* niobium trialuminide (I4/mmm, no. 139), cobalt diffusion via vacancies, on Al's site, paired with a vacancy of Al: PBEsol on r2SCAN geometries (remark: not checked against measurements) binding energy of the solute–vacancy pair (positive values mean binding) -0.11 eV
* zinc oxide, magnesium-silver pair (MgZn–AgZn), charge +1, spin 1, about C1 symmetry, nucleus: Zn with 4 O at 1.95 to 2.03 Å, 3.31 Å from the atom with the most spin: DD-PBE0 on HSE06 geometries ⁶⁷Zn electric quadrupole coupling e²qQ/h 13.2 MHz, ∫(ρ↑ − ρ↓) dV over the atom's Voronoi cell 0.003 electrons